formula & symmetry & case & method & calculated Eg [eV] \\
\hline
La3Ni3Ge2 & Cmcm, no. 63 & (110)-oriented surface, 7.8 Å slab & HISS & 0.00 \\
SrZn2Sn2 & P2_1/m, no. 11 & (100)-oriented surface, 9.4 Å slab & HSE06 & 0.00 \\
Ni3Te2Se4 & C2/m, no. 12 & (110)-oriented surface, 7.2 Å slab & HSE06 & 0.00 \\
CsCl-type RhIn & Pm-3m & - & HSE06 & 0.00 \\